Calculated properties

polar orthorhombic HfO₂ (space group Pca2_1) with 6.25% of the cations replaced by Sc and 6.25% by V (zero external stress, random alloy modelled by one Hf₂₈Sc₂V₂O₆₄ SQS) was studied in r²SCAN+rVV10 (remark: not checked against measurements), where its lattice constant a equals 5.254 Å, its unit-cell parameter b equals 4.993 Å and its cell parameter c equals 5.037 Å.

Within DD-RSH-CAM, the point defect Be_Mo in 3R-molybdenum(IV) sulfide (R3m, no. 160) (remark: a lower state may be missing) is found to have a zero-phonon line for hole capture in charge state -2 of 0.76 eV, a d_FC (hole capture, initial charge state -2) of 0.01 eV, an emission peak energy for radiative hole capture in charge state -2 of 0.75 eV and a full width at half maximum of the emission band at 300 K for hole capture at charge -2 of 0.05 eV.

The (Mg_Al + Y_Al) complex in wurtzite aluminium nitride (charge +1, spin 1, about C1 symmetry, nucleus: N with 2 Al at 1.88 to 1.91 Å, 1 Mg at 2.10 Å and 1 Y at 2.19 Å, with the most spin) was studied in DFT-HSE06, where its N_p↑ − N_p↓ in the atom's PAW sphere equals 0.487 electrons.

Within r²SCAN on r²SCAN+rVV10 geometries, a free-standing HfO₂ slab (parent phase: monoclinic P21/c, orientation: (1̄11), cation layers: 6) (with 2 H2O taken up on each face, doped with 1 Si for Hf per 44 Å² cell, dopants in the second cation layer) (remark: the same calculation in r2SCAN+rVV10 missed its lab check) is found to have a ΔE_seg of Si from the film centre (favourable if < 0) of -0.331 eV per Si.

The (W_Hf + Va_O) complex in baddeleyite-type hafnium dioxide (at the O site with 4 Hf neighbors (average distance 2.20 Å), spin moment 1 μB in the +1 charge state and 2 μB in the 0 charge state) was studied in DFT-HSE06 (remark: the host also self-traps holes; such values missed their lab check), where its full width at half maximum of the emission band at 0 K for hole capture at charge 0 equals 0.48 eV.

Within PW6B95-D3(BJ)//ωB97X-D3(BJ), the reaction of BCl₂OH with H₂O to form BCl(OH)₂ and HCl in the gas phase (remark: the same calculation in ωB97M-V missed its lab check on activation energies) is found to have an enthalpy barrier at 298 K with respect to the free reactants on the singlet potential energy surface of 43.8 kJ mol⁻¹.

Al(C₂H₅)(dmap)* → Al(C₂H₅)* + dmap* over the Al-terminated Ni₂Al₃(101̄1) slab (dmap: 1-dimethylamino-2-propoxide) was studied in rev-vdW-DF2 (remark: this method puts whole depositions too far uphill), where its reaction energy with each species adsorbed separately equals -0.17 eV.

Within DD-PBE0 on HSE06 geometries, Cl on O's site next to F on O's site in monoclinic ZrO2 (P21/c) (charge -1, spin 1/2, on the O site with 3 Zr at a mean 2.09 Å and the O site with 3 Zr at a mean 2.09 Å, about C1 symmetry, nucleus: Zr with 6 O at 2.09 to 2.37 Å and 1 Cl at 2.49 Å, with the most spin) (remark: this charge is never the stable one) is found to have a spin density integrated over the atom's Voronoi cell of 0.319 electrons.

The etch step (*N)3Si(OH) + H2O(g) → (*N)2Si(OH)2 + *NH (H2O breaking the Si-N back bond) on NH₂/NH-terminated a-Si₃N₄ (4.3 NH₂ nm⁻², 4.3 NH nm⁻²) (attack on the 1.77 Å bond of the Si with pre-reaction bonds to O (1.65 Å) and N (1.74, 1.75, 1.77 Å), in a cell of 1.16 nm²) was studied in r²SCAN+rVV10 (remark: this method missed its lab check on barriers; a lower path may exist; its edge-sharing tetrahedra may be unusually reactive; one patch of a glass that a learned potential made; one site of one small amorphous model; the surface is metastable, as it has a lower form), where its intrinsic activation barrier (referenced to the adsorbed reactants) equals 2.26 eV, its transition-state energy relative to the separated reactants equals 1.60 eV and its reverse barrier equals 1.03 eV.

an Al vacancy near the Si₃N₄/Al₀.₂₅Ga₀.₇₅N interface, polar faces of Al₀.₂₅Ga₀.₇₅N (5.8 Å into the Al₀.₂₅Ga₀.₇₅N from interface 1, the metal face, (0001), of Al₀.₂₅Ga₀.₇₅N against Si₃N₄, site bonded to 4 N) was studied in DFT-HSE06 (remark: one site in one model; a metastable level; this method missed its lab check), where its 0/-2 trap level above the Al₀.₂₅Ga₀.₇₅N valence band edge equals 1.61 eV.

Within RPBE//rev-vdW-DF2, the reaction Si3H8* → SiH3SiH2SiH2* + H* on Si-terminated NbSi2(10-12) precovered with 6.5 Br per nm² (1.53 nm² cell) (remark: the surface itself rearranges; an adsorbed state may be short-lived; the layer rearranges into a higher form than its reference, and a lower one may exist; the barrier may be far too high, as the top wasn't joined to the reactant; getting through the layer probably has a higher barrier; no saddle, as the path falls straight to the products) is found to have a maximum of the proposed path's energy profile (separately adsorbed products set to zero) of 0.49 eV.

A Hf atom (bonded to 6 O at 1.96 to 2.30 Å; 1.9 Å from the defect's centre; 2.2 Å into the amorphous HfO2 from the interface) at an O vacancy (charge +2; 1.1 Å into the amorphous HfO2 from the interface) in a stack of amorphous HfO2 on monolayer MoS2 was studied in PBEsol ΔSCF on HSE06+D3(BJ) geometries (remark: atoms' shifts narrowly missed their lab check; one small model of the interface; the defect has rebonded away from its first site; the frozen core made Hf's shifts 21% too large in test molecules), where its Hf 4f chemical shift relative to the same atom in the absence of the defect equals 0.86 eV, its initial-state part of the defect-induced Hf 4f BE shift (same atom, with vs. without the defect) equals 0.87 eV and its core-hole screening contribution to the Hf 4f shift with respect to the same atom in the absence of the defect equals -0.01 eV.